Calculated properties

the transition state for diffusion of N into the stepped Ru(10-15) surface (most weakly held atom of an adsorbed N layer, 9.9 atoms per nm² (10 per cell), remainder left on the surface, between the shallow (≤ 2.15 Å) and deeper (2.15–4.3 Å) minima, both lowest-energy sites) was studied in rev-vdW-DF2, where its height of N above the clean surface's top atoms equals -1.66 Å, its distance from N to the nearest Ru equals 1.87 Å, its distance from N to the nearest other N of the layer equals 2.87 Å and its Bader charge of N equals -0.95 e.